* HfO$_2$ in Pca2$_1$, Zr incorporated on the Hf sublattice complexed with La incorporated on the Hf sublattice: PBE0 E$_b$ (positive means attraction) for $\mathrm{La_{Hf}}^{0}$ + $\mathrm{Zr_{Hf}}^{0}$ -> ($\mathrm{La_{Hf}}$–$\mathrm{Zr_{Hf}}$)$^{0}$ 0.01 eV, E$_b$ (positive means attraction) for $\mathrm{La_{Hf}}^{-1}$ + $\mathrm{Zr_{Hf}}^{0}$ -> ($\mathrm{La_{Hf}}$–$\mathrm{Zr_{Hf}}$)$^{-1}$ 0.01 eV
* monoclinic ZrO2 in P21/c, Sr on Zr's site next to Ta on Zr's site: HSE06 hybrid DFT (remark: the host may rearrange around Sr_Zr–Ta_Zr(+1); the host may rearrange around Sr_Zr(0)) E$_b$ (positive means attraction) for $\mathrm{Sr_{Zr}}^{0}$ + $\mathrm{Ta_{Zr}}^{+1}$ -> ($\mathrm{Sr_{Zr}}$–$\mathrm{Ta_{Zr}}$)$^{+1}$ 0.08 eV